First-principles data

We ran r2SCAN+U on cubic silver oxide and found that its calculated density is 7.15 g/cm^3. In experiments on it, the density is 7.14 g/cm³ (298 K).
We ran PBEsol on the lanthanum nickel iridium boride La2NiIrB2 (P2_1) and found that its calculated density is 8.62 g/cm^3, its energy relative to competing phases is 58 meV/atom and its N(E_F) is 0.54 per eV per atom.
When paramontroseite VO2 (Pnma) is calculated with r2SCAN+U, the calculated density is 4.30 g/cm^3, the energy relative to competing phases is 81 meV/atom and the N(E_F) is 0.07 per eV per atom. In experiments on it, the density is 4 g/cm³ (paramontroseite, orthorhombic).
We ran r2SCAN+rVV10 on Si2(CN2)N2 (C2) and found that its calculated density is 2.32 g/cm^3 and its cohesion energy is 6.03 eV per atom.
We ran r2SCAN on Be2GeO4 (R-3) and found that its calculated density is 3.89 g/cm^3, its energy relative to competing phases is -14 meV/atom and its cohesion energy is 5.76 eV per atom. When Be2GeO4 (R-3) is measured, the density is 3.868 g/cm³ (R-3).
We ran r2SCAN on Pd2Be3Si (P63/mmc) and found that its calculated density is 6.88 g/cm^3, its energy relative to competing phases is 56 meV/atom, its cohesion energy is 4.42 eV per atom and its N(E_F) is 0.17 per eV per atom.
We ran r2SCAN+rVV10 on KAl2GeAs (P6_3mc) and found that its calculated density is 3.32 g/cm^3, its energy relative to competing phases is -16 meV/atom and its cohesion energy is 3.53 eV per atom.
We ran r2SCAN on the magnesium manganese germanide MgMnGe (Pnma) and found that its calculated density is 4.81 g/cm^3, its energy relative to competing phases is 36 meV/atom, its cohesion energy is 3.21 eV per atom and its N(E_F) is 0.18 per eV per atom.
We ran r2SCAN on shandite-type Co3InSnS2 and found that its calculated density is 7.32 g/cm^3, its energy relative to competing phases is 34 meV/atom and its cohesion energy is 4.01 eV per atom.
We ran r2SCAN on LaSi3N5 (P212121) and found that its calculated density is 4.56 g/cm^3, its energy relative to competing phases is -12 meV/atom and its cohesion energy is 6.13 eV per atom.
When Be3GeP2Te2 (P-4m2) is calculated with r2SCAN+rVV10, the calculated density is 4.40 g/cm^3, the energy relative to competing phases is 28 meV/atom and the cohesion energy is 3.85 eV per atom.
When Na2MnGeF6 (R3) is calculated with r2SCAN+U, the calculated density is 3.51 g/cm^3 and the energy relative to competing phases is 143 meV/atom.